Simulation summary

- cubic ScZrIrAg(110) [F-43m, #216], 9.3 Å film: HSE06 calculated electronic band gap 0.00 eV